1. an isolated pair of neutral Y and Mo atoms, lowest electronic state found, relative to the separate atoms: scalar-relativistic r²SCAN (remark: not checked against measurements) interaction energy at a separation of 1.3 Å 46.08 eV, interaction energy at a separation of 1.4 Å 27.81 eV, interaction energy at a separation of 1.5 Å 16.17 eV, interaction energy at a separation of 1.6 Å 8.889 eV, interaction energy at a separation of 1.8 Å 1.833 eV, interaction energy at a separation of 2 Å -0.755 eV
2. free pair of neutral aluminum and chromium atoms, ΔE = E_pair − ΣE_atom, lowest electronic state identified: scalar-relativistic LDA (remark: not checked against measurements) interaction energy at a separation of 0.45 Å 887.1 eV, interaction energy at a separation of 0.5 Å 653.5 eV, interaction energy at a separation of 0.6 Å 382.8 eV, interaction energy at a separation of 0.7 Å 242.7 eV, interaction energy at a separation of 0.8 Å 158.1 eV, interaction energy at a separation of 0.9 Å 100.7 eV
3. free pair of neutral helium and palladium atoms, ΔE = E_pair − ΣE_atom, lowest electronic state identified: scalar-relativistic r²SCAN (remark: not checked against measurements) interaction energy at a separation of 0.7 Å 65.11 eV, interaction energy at a separation of 0.8 Å 38.85 eV, interaction energy at a separation of 0.9 Å 23.38 eV, interaction energy at a separation of 1 Å 13.99 eV, interaction energy at a separation of 1.1 Å 8.249 eV, interaction energy at a separation of 1.2 Å 4.763 eV
4. free pair of neutral scandium and osmium atoms, ΔE = E_pair − ΣE_atom, lowest electronic state identified: scalar-relativistic MP2 (remark: not checked against measurements; lacks spin-orbit coupling, which matters here; far from CCSD(T), as second order isn't enough) interaction energy at a separation of 1.3 Å 22.26 eV, interaction energy at a separation of 1.4 Å 9.844 eV, interaction energy at a separation of 1.5 Å 2.413 eV, interaction energy at a separation of 1.6 Å -1.813 eV, interaction energy at a separation of 1.8 Å -4.769 eV
5. an isolated pair of neutral B and Cs atoms, lowest electronic state found, relative to the separate atoms: scalar-relativistic r²SCAN (remark: not checked against measurements) interaction energy at a separation of 0.2 Å 5258.4 eV, interaction energy at a separation of 0.25 Å 3273.6 eV, interaction energy at a separation of 0.3 Å 2161.3 eV, interaction energy at a separation of 0.35 Å 1508.3 eV, interaction energy at a separation of 0.4 Å 1097.5 eV, interaction energy at a separation of 0.5 Å 618.5 eV
6. free pair of neutral beryllium and cobalt atoms, ΔE = E_pair − ΣE_atom, lowest electronic state identified: scalar-relativistic CCSD(T) (remark: not checked against measurements) interaction energy at a separation of 0.35 Å 623.4 eV, interaction energy at a separation of 0.4 Å 441.5 eV, interaction energy at a separation of 0.45 Å 323.0 eV, interaction energy at a separation of 0.5 Å 240.7 eV, interaction energy at a separation of 0.6 Å 135.1 eV, interaction energy at a separation of 0.7 Å 75.73 eV
7. free pair of neutral gallium and strontium atoms, ΔE = E_pair − ΣE_atom, lowest electronic state identified: scalar-relativistic MP2 (remark: not checked against measurements) interaction energy at a separation of 0.4 Å 3586.7 eV, interaction energy at a separation of 0.45 Å 2557.3 eV, interaction energy at a separation of 0.5 Å 1873.9 eV, interaction energy at a separation of 0.6 Å 1061.8 eV, interaction energy at a separation of 0.7 Å 585.2 eV, interaction energy at a separation of 0.8 Å 343.1 eV
8. an isolated pair of neutral He and Ir atoms, lowest electronic state found, relative to the separate atoms: scalar-relativistic MP2 (remark: not checked against measurements; lacks spin-orbit coupling, which matters here) interaction energy at a separation of 2.4 Å 0.272 eV, interaction energy at a separation of 2.6 Å 0.165 eV, interaction energy at a separation of 2.8 Å 0.092 eV
9. an isolated pair of neutral Xe and Hg atoms, lowest electronic state found, relative to the separate atoms: scalar-relativistic ωB97M-V (remark: not checked against measurements) interaction energy at a separation of 0.9 Å 585.9 eV, interaction energy at a separation of 1 Å 372.6 eV, interaction energy at a separation of 1.1 Å 239.6 eV, interaction energy at a separation of 1.2 Å 156.5 eV, interaction energy at a separation of 1.3 Å 104.0 eV, interaction energy at a separation of 1.4 Å 70.32 eV
10. an isolated pair of neutral As and Au atoms, lowest electronic state found, relative to the separate atoms: scalar-relativistic ωB97M-V (remark: not checked against measurements) interaction energy at a separation of 0.35 Å 8957.6 eV, interaction energy at a separation of 0.4 Å 6154.9 eV, interaction energy at a separation of 0.45 Å 4347.5 eV, interaction energy at a separation of 0.5 Å 3105.4 eV, interaction energy at a separation of 0.6 Å 1629.9 eV, interaction energy at a separation of 0.7 Å 919.1 eV
11. isolated neutral Bi–Bi atom pair, ΔE = E_pair − ΣE_atom, lowest electronic state identified: scalar-relativistic Hartree-Fock (remark: not checked against measurements; lacks spin-orbit coupling, which matters here) interaction energy at a separation of 2 Å 7.841 eV, interaction energy at a separation of 2.2 Å 3.124 eV, interaction energy at a separation of 2.4 Å 0.981 eV, interaction energy at a separation of 2.6 Å 0.065 eV
12. free pair of neutral fluorine and argon atoms, ΔE = E_pair − ΣE_atom, lowest electronic state identified: scalar-relativistic Hartree-Fock (remark: not checked against measurements) interaction energy at a separation of 0.8 Å 83.68 eV, interaction energy at a separation of 0.9 Å 50.40 eV, interaction energy at a separation of 1 Å 31.79 eV, interaction energy at a separation of 1.1 Å 21.12 eV, interaction energy at a separation of 1.2 Å 14.74 eV, interaction energy at a separation of 1.3 Å 10.68 eV
13. free pair of neutral cadmium and cesium atoms, ΔE = E_pair − ΣE_atom, lowest electronic state identified: scalar-relativistic PBE0 (remark: not checked against measurements) interaction energy at a separation of 2.4 Å 2.845 eV, interaction energy at a separation of 2.6 Å 1.738 eV, interaction energy at a separation of 2.8 Å 1.107 eV, interaction energy at a separation of 3 Å 0.630 eV, interaction energy at a separation of 3.25 Å 0.258 eV, interaction energy at a separation of 3.5 Å 0.058 eV
14. an isolated pair of neutral Sc and Sb atoms, lowest electronic state found, relative to the separate atoms: scalar-relativistic r²SCAN (remark: not checked against measurements) interaction energy at a separation of 0.6 Å 1038.3 eV, interaction energy at a separation of 0.7 Å 607.6 eV, interaction energy at a separation of 0.8 Å 379.5 eV, interaction energy at a separation of 0.9 Å 249.4 eV, interaction energy at a separation of 1 Å 168.2 eV, interaction energy at a separation of 1.1 Å 114.2 eV
15. free pair of neutral scandium and rhenium atoms, ΔE = E_pair − ΣE_atom, lowest electronic state identified: scalar-relativistic r²SCAN (remark: not checked against measurements; lacks spin-orbit coupling, which matters here) interaction energy at a separation of 1 Å 130.0 eV, interaction energy at a separation of 1.1 Å 78.26 eV, interaction energy at a separation of 1.2 Å 46.60 eV, interaction energy at a separation of 1.3 Å 26.84 eV, interaction energy at a separation of 1.4 Å 14.61 eV, interaction energy at a separation of 1.5 Å 7.319 eV
16. free pair of neutral cadmium and xenon atoms, ΔE = E_pair − ΣE_atom, lowest electronic state identified: scalar-relativistic LDA (remark: not checked against measurements) interaction energy at a separation of 3.75 Å -0.062 eV
17. free pair of neutral indium and tellurium atoms, ΔE = E_pair − ΣE_atom, lowest electronic state identified: scalar-relativistic LDA (remark: not checked against measurements) interaction energy at a separation of 0.8 Å 716.6 eV, interaction energy at a separation of 0.9 Å 456.7 eV, interaction energy at a separation of 1 Å 288.6 eV, interaction energy at a separation of 1.1 Å 182.6 eV, interaction energy at a separation of 1.2 Å 116.4 eV, interaction energy at a separation of 1.3 Å 74.85 eV
18. free pair of neutral beryllium and tellurium atoms, ΔE = E_pair − ΣE_atom, lowest electronic state identified: scalar-relativistic Hartree-Fock (remark: not checked against measurements) interaction energy at a separation of 1.5 Å 5.572 eV, interaction energy at a separation of 1.6 Å 2.974 eV, interaction energy at a separation of 1.8 Å 0.195 eV, interaction energy at a separation of 2 Å -0.841 eV
19. free pair of neutral technetium and tantalum atoms, ΔE = E_pair − ΣE_atom, lowest electronic state identified: scalar-relativistic r²SCAN (remark: not checked against measurements) interaction energy at a separation of 0.35 Å 10470.7 eV, interaction energy at a separation of 0.4 Å 7164.8 eV, interaction energy at a separation of 0.45 Å 5003.6 eV, interaction energy at a separation of 0.5 Å 3512.7 eV, interaction energy at a separation of 0.6 Å 1851.9 eV, interaction energy at a separation of 0.7 Å 1050.5 eV
20. free pair of neutral calcium and zinc atoms, ΔE = E_pair − ΣE_atom, lowest electronic state identified: scalar-relativistic LDA (remark: not checked against measurements) interaction energy at a separation of 0.2 Å 11086.9 eV, interaction energy at a separation of 0.25 Å 6765.4 eV, interaction energy at a separation of 0.3 Å 4351.2 eV, interaction energy at a separation of 0.35 Å 2949.3 eV, interaction energy at a separation of 0.4 Å 2095.2 eV, interaction energy at a separation of 0.45 Å 1535.0 eV
21. free pair of neutral neon and potassium atoms, ΔE = E_pair − ΣE_atom, lowest electronic state identified: scalar-relativistic CCSD(T) (remark: not checked against measurements) interaction energy at a separation of 0.9 Å 70.39 eV, interaction energy at a separation of 1 Å 49.45 eV, interaction energy at a separation of 1.1 Å 35.73 eV, interaction energy at a separation of 1.2 Å 25.70 eV, interaction energy at a separation of 1.3 Å 18.10 eV, interaction energy at a separation of 1.4 Å 12.49 eV
22. an isolated pair of neutral Mo and Ag atoms, lowest electronic state found, relative to the separate atoms: scalar-relativistic r²SCAN (remark: not checked against measurements) interaction energy at a separation of 0.3 Å 11542.9 eV, interaction energy at a separation of 0.35 Å 7939.1 eV, interaction energy at a separation of 0.4 Å 5469.7 eV, interaction energy at a separation of 0.45 Å 3877.5 eV, interaction energy at a separation of 0.5 Å 2845.5 eV, interaction energy at a separation of 0.6 Å 1631.4 eV
23. free pair of neutral phosphorus and vanadium atoms, ΔE = E_pair − ΣE_atom, lowest electronic state identified: scalar-relativistic MP2 (remark: not checked against measurements; less sure, as one determinant describes the pair poorly) interaction energy at a separation of 1.1 Å 40.54 eV
24. free pair of neutral indium and cesium atoms, ΔE = E_pair − ΣE_atom, lowest electronic state identified: scalar-relativistic LDA (remark: not checked against measurements) interaction energy at a separation of 1.4 Å 61.51 eV, interaction energy at a separation of 1.5 Å 43.05 eV, interaction energy at a separation of 1.6 Å 30.31 eV, interaction energy at a separation of 1.8 Å 15.07 eV, interaction energy at a separation of 2 Å 7.385 eV, interaction energy at a separation of 2.2 Å 3.418 eV
25. free pair of neutral silicon and potassium atoms, ΔE = E_pair − ΣE_atom, lowest electronic state identified: scalar-relativistic r²SCAN (remark: not checked against measurements) interaction energy at a separation of 0.45 Å 884.2 eV, interaction energy at a separation of 0.5 Å 657.3 eV, interaction energy at a separation of 0.6 Å 391.9 eV, interaction energy at a separation of 0.7 Å 254.4 eV, interaction energy at a separation of 0.8 Å 175.0 eV, interaction energy at a separation of 0.9 Å 121.6 eV
26. an isolated pair of neutral Zr and La atoms, lowest electronic state found, relative to the separate atoms: scalar-relativistic r²SCAN (remark: not checked against measurements) interaction energy at a separation of 0.8 Å 627.6 eV, interaction energy at a separation of 0.9 Å 399.4 eV, interaction energy at a separation of 1 Å 262.4 eV
27. an isolated pair of neutral Lu and Tl atoms, lowest electronic state found, relative to the separate atoms: scalar-relativistic PBE0 (remark: not checked against measurements; lacks spin-orbit coupling, which matters here) interaction energy at a separation of 2 Å 5.048 eV, interaction energy at a separation of 2.2 Å 1.471 eV, interaction energy at a separation of 2.4 Å -0.300 eV, interaction energy at a separation of 2.6 Å -1.111 eV
28. free pair of neutral fluorine and neon atoms, ΔE = E_pair − ΣE_atom, lowest electronic state identified: scalar-relativistic r²SCAN (remark: not checked against measurements) interaction energy at a separation of 2.2 Å 0.012 eV, interaction energy at a separation of 2.4 Å -0.015 eV
29. free pair of neutral zirconium and palladium atoms, ΔE = E_pair − ΣE_atom, lowest electronic state identified: scalar-relativistic r²SCAN (remark: not checked against measurements; r2SCAN's free Zr atom has a configuration that isn't the lowest in CCSD(T)) interaction energy at a separation of 1.6 Å 7.212 eV, interaction energy at a separation of 1.8 Å 0.094 eV, interaction energy at a separation of 2 Å -2.491 eV, interaction energy at a separation of 2.2 Å -3.225 eV
30. an isolated pair of neutral Y and Sb atoms, lowest electronic state found, relative to the separate atoms: scalar-relativistic PBE0 (remark: not checked against measurements) interaction energy at a separation of 0.7 Å 994.5 eV, interaction energy at a separation of 0.8 Å 596.7 eV, interaction energy at a separation of 0.9 Å 371.9 eV, interaction energy at a separation of 1 Å 242.1 eV, interaction energy at a separation of 1.1 Å 162.6 eV, interaction energy at a separation of 1.2 Å 111.0 eV
31. free pair of neutral chromium and rhodium atoms, ΔE = E_pair − ΣE_atom, lowest electronic state identified: scalar-relativistic MP2 (remark: not checked against measurements; far from CCSD(T), as second order isn't enough) interaction energy at a separation of 1.3 Å 16.94 eV, interaction energy at a separation of 1.4 Å 7.395 eV, interaction energy at a separation of 1.5 Å 2.873 eV
32. an isolated pair of neutral W and Bi atoms, lowest electronic state found, relative to the separate atoms: scalar-relativistic CCSD(T) (remark: not checked against measurements) interaction energy at a separation of 1 Å 359.9 eV, interaction energy at a separation of 1.1 Å 232.3 eV